At the HSE06 level, the C_Si defect near the polar-face SiO2/4H-SiC interface (1.4 Å into the 4H-SiC from interface 2, the C face, (000-1), of 4H-SiC against SiO2) (remark: one site in one model; shallow levels aren't counted; includes a wider rearrangement of the stack) shows a stable charge state at the VBM of 4H-SiC of 2 e and a defect charge state with the Fermi level at the conduction band edge of 4H-SiC of 0.00 e.